Computed values

With r2SCAN+rVV10, we obtain for the reaction O-TaCl4* + Si2H6 → O-TaHCl3* + SiH2(SiH3)Cl (ligand swap with a co-reactant; following O-H* + TaCl5 → O-TaCl4* + HCl; the grafted Ta is bonded to one O and one OH of the surface) on OH-terminated α-cristobalite SiO₂(101), 4.9 single SiOH/nm² (lateral cell area of 1.63 nm²) a Ta-H distance at the transition state (a bond that the reaction forms) of 1.86 Å, a Si-Cl distance at the transition state (a bond that the reaction forms) of 2.38 Å, a H-Si distance at the transition state (a bond that the reaction breaks) of 1.74 Å, a Ta-Cl distance at the transition state (a bond that the reaction breaks) of 2.53 Å and a lower bound on the transition state's imaginary frequency of 204 cm-1.